Simulation summary

1. C2H8N6NiS2 [P21/c]: DD-r2SCANH computed smallest valence-to-conduction band gap at the same k-point 4.989 eV
2. Ba1 O12 Sr3 Zr4 [Amm2]: MN12-SX computed smallest valence-to-conduction band gap at the same k-point 5.271 eV